Simulation summary

Q: What does r²SCAN+rVV10 give for Al₃AsO₆ (space group P-3, trigonal)?
A: The shear modulus is 52 GPa and the Young's modulus is 128 GPa.

Q: What does DFT-r2SCAN give for YCoB₄ (space group Cmcm, orthorhombic)?
A: The shear modulus is 172 GPa and the Young's modulus is 410 GPa.

Q: What does r²SCAN+rVV10 give for Th(PO4)I (space group P21/c)?
A: The shear modulus is 20 GPa and the Young's modulus is 48 GPa.

Task: estimate the r²SCAN+rVV10 result for CuSiO2F2 (space group P21/m).
Answer: shear modulus 20 GPa and Young's modulus 50 GPa

Q: What does DFT-r2SCAN give for LiRhS₂ (space group R-3m, rhombohedral)?
A: The shear modulus is 35 GPa and the Young's modulus is 90 GPa.

Q: What does DFT-r2SCAN give for NaAsF₆ (sodium hexafluoroarsenate) (space group Fm-3m, cubic)?
A: The shear modulus is 10.5 GPa and the Young's modulus is 28 GPa.

Q: What does DFT-r2SCAN give for Cr6ZnSi (space group Pm-3)?
A: The shear modulus is 95 GPa and the Young's modulus is 93 GPa.

Task: estimate the DFT-r2SCAN result for LiTaF₆ (lithium hexafluorotantalate) (space group P4₂/m, tetragonal).
Answer: shear modulus 4.2 GPa and Young's modulus 11 GPa